ordered Mg0.5Zn0.5O (Pna21) | DFT-r2SCAN | crystal density: 4.28 g cm⁻³ | energy relative to competing phases: 52 meV/atom | cohesive energy: 4.47 eV atom⁻¹
LiLa2YTa2O8F4 (P2/c) | DFT-r2SCAN | atomic volume: 13.2 Å³/atom
Y3Pt5Bi5 (R3m) | r2SCAN+rVV10 | atomic volume: 24.1 Å³/atom
3R-YCuO2 | DFT-HSE06 | theoretical minimum direct band gap: 4.02 eV | theoretical E_g (with SOC): 3.90 eV [lab value: YCuO2 (phase not stated): optical gap = 3.5 eV]